- amorphous multicomponent oxide with In, Ga and Zn cations in a mole ratio of 1:3:6, H atom (neighbours Zn at 1.70 Å (which has 4 O), In at 2.30 Å (4 O); nearest O at 2.31 and 2.46 Å) at interstitial H (charge 0; as H on metal; nearest metals Zn at 1.7 Å, In at 2.3 Å, Zn at 2.5 Å, Ga at 2.6 Å and Ga at 3.2 Å): HSE06 on r2SCAN geometries (remark: a learned potential made the glass; the structure isn't a minimum in HSE06; this form is never the stable one in HSE06) integrated s spin density within the atom's PAW sphere 0.236 electrons
- amorphous multicomponent oxide with In, Ga and Zn cations in a mole ratio of 1:3:2, O atom (bonded to 2 Ga and 1 Zn; 3.84 Å from the defect) at an O vacancy holding two H (charge 0; as two H on metals; the missing O was bonded to 2 In and 1 Ga; nearest metals In at 1.8 Å, Ga at 1.8 Å, In at 2.3 Å, Ga at 3.1 Å and Ga at 3.2 Å): r2SCAN meta-GGA (remark: not checked against measurements; a learned potential made the glass; with the core hole its sign may differ) initial-state ΔBE(O 1s) vs. the O mean in the defect-free film 0.16 eV, O 1s binding energy shift in the initial-state approximation, relative to the same atom without the defect -0.02 eV
- aqueous half-reaction [MoO3F(H2O)2]⁻ + H⁺ + e⁻ ⇌ [MoOF(OH)3]⁻ + H2O: r2SCAN-D4/SMD//B3LYP-D4 with 12 explicit outer waters (remark: the method's mean absolute error on like measurements is 0.30 V) standard reduction potential E° versus the standard hydrogen electrode -0.35 V
- Al in Fm-3m, Pd on Al's site: RPBE (remark: the same calculation in PBEsol missed its lab check) Ω_rel -5.2 Å3, rate of change of formation energy with (111) in-plane biaxial tensile strain 26 meV/%, formation energy change per unit tensile strain under [100] uniaxial stress 7 meV/%
- MgF2(110), reaction Mg(DME)* + 2 F* → Mg vacancy + MgF2(DME)(g) (DME = 1,2-dimethoxyethane) at a top Mg atom (originally bonded to 5 F), 1.58 nm² slab cell: rev-vdW-DF2//r2SCAN+rVV10 (remark: not checked against measurements) desorption energy (E_des) of the etch product 5.65 eV
- the gas-phase dissociative ionization e⁻ + AsFCl2 → AsFCl⁺ + Cl + 2 e⁻: PBE0-D3(BJ)//ωB97X-D3(BJ) (remark: not checked against measurements) 0 K thermochemical threshold energy 12.18 eV
- beta-Si3N4 in P63/m, interstitial Si, charge +1, spin 1/2, about S6 symmetry, nucleus: N with 3 Si at 1.73 to 1.74 Å, 3.25 Å from the atom with the most spin, mean of 6 alike: r2SCAN on HSE06 geometries ¹⁴N nuclear quadrupole coupling constant -2.31 MHz, Voronoi spin population of the atom 0.022 electrons
- amorphous InGaZnO4 cooled from the melt at 270 K/ps, O atom (bonded to 1 In, 1 Ga and 1 Zn at 1.83 to 2.13 Å), sample 1, generated by quenching, no defect introduced: r2SCAN with semicore states (remark: such values missed their lab check; a learned potential made the glass) C_Q (e²qQ/h) of ¹⁷O 5.23 MHz
- ZrOsSi in Pnma, at the r2SCAN equilibrium geometry, lattice constants ordered b < a < c: r2SCAN + Boltzmann transport with a constant relaxation time (remark: this method missed its lab check on Hall coefficients for a constant mean free path; it has a gap, or nearly one, in some functional, so may be no metal; a component's sign depends on the scattering that is assumed) low-field ordinary Hall constant at 295 K for a field applied along the a direction (positive if hole-like) 66.7 ×10⁻¹⁰ m³/C, ordinary Hall coefficient R0 at 295 K in a weak field parallel to b (negative for electron-like carriers) 112 ×10⁻¹⁰ m³/C, ordinary part of the weak-field Hall coefficient at 295 K for H//c (RH < 0 if electron-like) 28.5 ×10⁻¹⁰ m³/C, direction-averaged ordinary low-field Hall coefficient RH at 295 K (negative for electrons) 69.2 ×10⁻¹⁰ m³/C
- interstitial H in amorphous In-Zn oxide (In:Zn = 5:1), mean over samples: HISS (remark: a learned potential made the glass; the activation energy is too high, to judge by measurements) long-range migration barrier from the lowest-energy site, charge state +1 1.40 eV
- ZrF4(-111) in the β phase, reaction Zr(HCOO)* + F* + HCOOH(g) → Zr(HCOO)2* + HF(g) at a top Zr atom (originally bonded to 6 F), 1.80 nm² slab cell: RPBE//r2SCAN+rVV10 (remark: not checked against measurements) reaction energy of the ligand's uptake 0.52 eV
- a Ge dangling bond (backed by three O) near the interface of GeO2 on Ge(001), 3.7 Å into the amorphous GeO2 from interface 2, total charge 0, reaction: Ge-H + H2O → Ge-OH + H2: r2SCAN+rVV10 (remark: one path at one site in one model; the products have a lower arrangement; not checked against measurements) reverse reaction barrier 1.61 eV, energy change of the reaction (products minus reactants) 0.56 eV
- Mo in Im-3m, interstitial nitrogen atom (N_{i}), lowest-energy site, N coordinated by 6 Mo, N from NH3 with H2 released: RPBE on rescaled r2SCAN geometries (remark: the same calculation in r2SCAN missed its lab check on heats of solution) E_sol (no ZPE) 1.77 eV, solution energy including r2SCAN zero-point energy 1.36 eV
- α-quartz SiO2 in P3_221, carbon-on-oxygen substitution (CO), M_tot = 2 μ_B at q = 0, M_tot = 1 μ_B at q = -1: HISS (remark: this method missed its lab check) charge-state transition level (0/-) referenced to the VBM 5.97 eV, charge-state transition level (0/-) under the CBM 3.00 eV
- Si, substitutional gold atom adjacent to a substitutional boron atom (AuSi–BSi), charge +1, spin 1/2, about C3v symmetry, nucleus: Si with 4 Si at 2.35 to 2.38 Å, 6.2 Å from the atom with the most spin, mean of 3 alike: DD-PBE0 on HSE06 geometries (remark: sensitive to the k-mesh) Voronoi spin population of the atom 0.024 electrons
- the gas-phase dissociative electron attachment e⁻ + 1,4-C6H4(NH2)2 → C6H6N⁻ (SMILES Nc1cc[c]cc1) + NH2, parent molecule: 1,4-diaminobenzene: ωB97M-V//ωB97X-D3(BJ) (remark: not checked against measurements) 0 K thermochemical threshold energy 3.43 eV